{"formula": "Sr2Pt3AuSi4", "sg": "P-4m2", "case": "neutral missing Au atom (v_Au), 40-atom simulation cell, with respect to the elemental phases", "xc": "OFR2", "remark": "doubtful: it includes the strain energy of another functional's geometry", "E_form [eV]": 1.1}